Computed values

Formula & Case & Functional & Remark & Result \\
\hline
otherwise H-passivated 4H-SiC(0001) surface with bilayer-high steps & reaction CH3Cl(g) → CH3* + Cl* (dissociative adsorption; CH3 goes to the C atom and Cl to the Si atom) at an atom of a step's edge and a top atom bonded to it (bare C and bare Si), 2.62 nm² cell & rev-vdW-DF2//r2SCAN+rVV10 & r2SCAN+rVV10 missed its lab check on barriers & activation energy from the adsorbed state 0.73 eV; E_TS relative to separated reactants -0.02 eV; reverse barrier 3.52 eV \\
anatase (TiO2) & Cu-on-Ti substitution, charge +2, spin 5/2, about Cs symmetry, nucleus: O with 2 Ti at 1.92 to 1.95 Å and 1 Cu at 1.98 Å, 1.98 Å from the atom with the most spin, mean of 2 alike & r2SCAN on HSE06 geometries & a lower, rearranged state exists & ¹⁷O C_Q -4.24 MHz; atomic spin population (Voronoi partitioning) 0.178 electrons \\
a-SiO2 with a surface OH coverage of 4.1 per nm² & reaction FC6H4NH2 → C6H5FN* + H* (by N-H scission, opening one of the surface's Si-O bonds), 1.45 nm² cell, gas at 10 Pa & transition-state theory on optB88-vdW//r2SCAN+rVV10 & r2SCAN+rVV10 missed its lab check on sticking probabilities; one patch of a glass that a learned potential made; the product can fall back, so it assumes a further step that takes 1 s; the slab has a lower form; with estimated vibrations & log10 of the net rate per site in s⁻¹ at 150 °C, for this reaction in the absence of competing ones -9.1; log10 of the net rate per site in s⁻¹ at 250 °C, for this reaction in the absence of competing ones -9.2; log10 of the net rate per site in s⁻¹ at 350 °C, for this reaction in the absence of competing ones -10.0; log10 of the net rate per site in s⁻¹ at 450 °C, for this reaction in the absence of competing ones -10.7 \\
reaction AlCpI2* → AlCpI* + I* on Al/Co-terminated CoAl(110) & - & rev-vdW-DF2 & this method missed its lab check; close to its periodic image, so may depend on the cell's size; the barrier may be far too high, as the path may not begin at the reactant's lowest pose; no saddle was found on the path & maximum energy along the proposed reaction path, relative to the gas-phase reactant -3.73 eV \\
Ru (0001), bare & reaction HfI4 → HfI4* (between the inhibitors) at a full inhibitor layer of 3-hexyne (bound by hexyne → C6H9* + ½ H2; 3.2 per nm²), less one molecule per cell,, 1.57 nm² cell, gas at 10 Pa & transition-state theory on rev-vdW-DF2//r2SCAN+rVV10 & not checked against measurements; from a constrained structure, not a true saddle; the inhibitors move aside, over an unknown barrier; the top may be a constrained point on the way into the layer; with estimated vibrations & Arrhenius activation energy referenced to the adsorbed state at 250 °C 0.51 eV; log k (base 10, k in s⁻¹) for the surface reaction from the adsorbed state at 250 °C 8.5; log10 of the backward rate constant (s⁻¹) at 250 °C -13.0; log10 of the fraction of impinging molecules that react at 250 °C -5.9 \\
amorphous SiOₓ with x = 1.75 (modelled as Si40O70) & reaction Si-O + NH3 → Si-NH2 + H-O of one molecule with one Si-O bond, at one 1.63 Å bond picked for a low transition state, with the attacked Si bonded to 4 O, and the leaving O to 2 Si at an angle of 140° to the bond, with the molecule beside it, before it reacts & r2SCAN+rVV10 & the glass is a bond-switching model & net Bader charge of the silicon atom under attack 3.26 e; QTAIM charge of the leaving O atom -1.64 e; Bader charge of the nitrogen from the molecule -1.39 e; partial charge (Bader) on the transferred H 0.48 e \\
non-crystalline In–Ga–Zn oxide with [In]:[Ga]:[Zn] = 5:1:6 & Zn atom (bonded to 4 O; 3.49 Å from the defect) at an O vacancy holding one H (charge +1; as H on metal; the missing O was bonded to 3 In; nearest metals In at 2.1 Å, In at 2.3 Å, In at 2.6 Å, In at 2.9 Å and In at 3.3 Å) & LAK on r2SCAN geometries & such values missed their lab check; a learned potential made the glass & ⁶⁷Zn quadrupolar coupling constant C_Q -12.4 MHz \\
gas-phase reaction Hf(NEtMe)4 → Hf(NHMe)(NEtMe)3 + C2H4 & - & ωB97M(2)//PBE0-D3(BJ) & not checked against measurements & reaction enthalpy change, ΔH_rxn (298 K) 80.7 kJ mol⁻¹ \\
cyclo[CH2CH2CH2CH2CH] adsorbed on silicon-terminated C54-TiSi2(111) & - & rev-vdW-DF2 & - & minimum adsorbate–surface C–Si distance 1.92 Å; minimum adsorbate–surface H–Ti distance 2.13 Å; largest C-C bond length inside the adsorbate 1.56 Å \\
perovskite (SrTiO3)_8 containing 1 substitutional C at Ti positions & stress-free, space group P1, pseudocubic axes a ≤ b ≤ c & PBEsol & not checked against measurements & cell parameter a 3.899 Å; cell length b 3.900 Å; lattice constant c 3.911 Å; V/f.u. 59.45 Å^3; mean octahedron–anion–octahedron bond angle 167.1 degrees; maximum lattice angle deviation from 90° 0.9 degrees \\
gas-phase reaction TiCl3(OtBu) → TiCl3(OH) + Me2C=CH2 & - & CCSD(T)//PBE0-D3(BJ) & not checked against measurements & enthalpy of activation at 298 K (one step) 170.3 kJ mol⁻¹ \\
gaseous ZrClBr & name: bromochlorozirconium & PBE0-D3(BJ)//ωB97X-D3(BJ) & not checked against measurements; a ground state's spin is unsure & adiabatic EA 1.31 eV; vertical electron detachment energy of the anion 1.37 eV \\